r²SCAN-D4//ωB97X-D3(BJ) gives the gas-phase dissociative ionization e⁻ + SiH3(SMe) → SiH3⁺ + SMe + 2 e⁻ (remark: not checked against measurements) a 0 K thermochemical threshold energy of 11.72 eV.
HSE06 gives fluorine on the oxygen site (F_O) in hafnium orthosilicate (HfSiO₄) (No. 141) (charge 0, spin 1/2, about Cs symmetry, nucleus: Si with 3 O at 1.61 to 1.62 Å and 1 Si at 2.66 Å, with the most spin) (remark: this charge is never the stable one) a net unpaired spin inside the atomic Voronoi polyhedron of 0.448 electrons, a s-orbital spin population in the atom's PAW sphere of 0.087 electrons, a Np↑ − Np↓ in the atom's PAW sphere of 0.135 electrons and an integrated d spin density inside the atomic PAW sphere of 0.033 electrons.